First-principles data

rev-vdW-DF2 run on PtPdSe₂S₂ (space group No. 4), under uniaxial strain of -1.5% in the [100] direction finished: strain energy per atom = 1.982 meV per atom, applied uniaxial stress (σ > 0 for tension) = -2.002 GPa
r2SCAN+SOC run on Mo₅TiN₆ (space group No. 164), in the unit cell of Hf₅TiN₆ finished: density of states within about 0.4 eV of the Fermi energy = 0.772 states/eV per atom